Calculated properties

| formula | case | functional | remark | passivation energy referenced to molecular H₂ (negative = exothermic, EF at mid-gap of GaN) [eV] |
|---|---|---|---|---|
| V_O carrying 2 extra H atoms near the Al₂O₃/GaN(0001) heterointerface | a-Al₂O₃/GaN(0001) Ga-face, interface 1, 2.7 Å into the a-Al₂O₃ | HISS | one site in one model; includes a wider rearrangement of the stack; a lower structure may be missing; not checked against measurements | 1.27 |